Simulation summary

According to DFT (r2SCAN), CdGaSbTe(11-20) surface in R3m (d_slab = 4.4 Å) has a surface energy per unit area of 0.31 J m-2.
At the PET-OMat-S (machine-learned potential) level, the (100) surface of Pd2PtSn2 in Cmc21 (8.6 Å film) shows a surface energy per unit area of 1.02 J m-2.
At the DFT (PBEsol) level, Mg2Pb2S5Sn(11-20) surface in R-3m (d_slab = 3.9 Å) shows a surface energy per unit area of 0.26 J m-2.
According to DFT (PBEsol), Ni3Ti2(0 0 1) surface in Cmcm (d_slab = 6.4 Å) has a surface energy per unit area of 2.09 J m-2.
At the DFT-LDA level, Al2OTi6(10-10) surface in P-3m1 (d_slab = 9.9 Å) (remark: doubtful: it includes the strain energy of another functional's geometry) shows a surface energy per unit area of 2.18 J m-2.
According to DFT-LDA, the (111) surface of PdIn2 in Fm-3m (11.0 Å film) (remark: doubtful: it includes the strain energy of another functional's geometry) has a surface energy per unit area of 0.95 J m-2.
At the SevenNet-l3i5 (machine-learned potential) level, Fe3Si4(0 1 0) surface in C2/m (d_slab = 3.6 Å) shows a surface energy per unit area of 2.09 J m-2.
According to PET-OMat-S (machine-learned potential), the (100) surface of Sc5Si2Te2 in Cmce (14.2 Å film) has a surface energy per unit area of 0.32 J m-2.
According to PET-OMat-S (machine-learned potential), orthorhombic FeLuO3(1 0 0) surface in Pnma (d_slab = 11.0 Å) has a surface energy per unit area of 1.24 J m-2.
According to hybrid DFT (HSE06), ScW(0 0 1) surface in P4/nmm (d_slab = 15.0 Å) (remark: doubtful: it includes the strain energy of another functional's geometry) has a surface energy per unit area of 0.78 J m-2.
According to DFT (r2SCAN), CoNiSi(0 0 1) surface in Pnma (d_slab = 3.5 Å) (remark: doubtful) has a surface energy per unit area of 2.16 J m-2.
At the DFT (r2SCAN) level, the (11-20) surface of V3Ru4Zn in R-3m (4.2 Å film) shows a surface energy per unit area of 2.55 J m-2.
At the SG4 level, AuMg4Pd5(1 1 0) surface in P4/mmm (d_slab = 9.1 Å) (remark: doubtful: it includes the strain energy of another functional's geometry) shows a surface energy per unit area of 1.27 J m-2.
According to rev-vdW-DF2, ThCr2Si2-type Fe2Ge2Np(1 0 0) surface (d_slab = 4.0 Å) (remark: doubtful: it includes the strain energy of another functional's geometry) has a surface energy per unit area of 1.17 J m-2.
According to DFT (r2SCAN), GaPt3Sc4(11-20) surface in R-3m (d_slab = 4.6 Å) has a surface energy per unit area of 1.24 J m-2.
At the DFT (PBEsol) level, the (11-20) surface of YbCuSb in P63mc (4.5 Å film) shows a surface energy per unit area of 0.94 J m-2.
At the MACE-MPA-0 (machine-learned potential) level, AuO2Y(11-20) surface in R-3m (d_slab = 12.4 Å) shows a surface energy per unit area of 1.02 J m-2.
According to MACE-MPA-0 (machine-learned potential), BaCoO2(10-10) surface in P3121 (d_slab = 11.5 Å) has a surface energy per unit area of 0.81 J m-2.
At the DFT (r2SCAN) level, the (100) surface of Ag2In2Sn in P4/mbm (12.3 Å film) (remark: doubtful: it includes the strain energy of another functional's geometry) shows a surface energy per unit area of 0.39 J m-2.
At the DFT (PBEsol) level, Nb2RuTe4(1 1 0) surface in C2/m (d_slab = 10.6 Å) shows a surface energy per unit area of 0.85 J m-2.
At the MS1 level, Cu2NiSr(11-20) surface in R3m (d_slab = 10.3 Å) (remark: doubtful: it includes the strain energy of another functional's geometry) shows a surface energy per unit area of 1.10 J m-2.
According to PET-OMat-S (machine-learned potential), the (0001) surface of Ti4Nb3Pt2 in P-3m1 (8.4 Å film) has a surface energy per unit area of 3.10 J m-2.
At the BEEF-vdW level, In2Sn(0 0 1) surface in C2/m (d_slab = 19.5 Å) (remark: doubtful: it includes the strain energy of another functional's geometry) shows a surface energy per unit area of 0.40 J m-2.
According to DFT (r2SCAN), Cu2SbTe3(0 1 0) surface in Cc (d_slab = 14.7 Å) has a surface energy per unit area of 0.11 J m-2.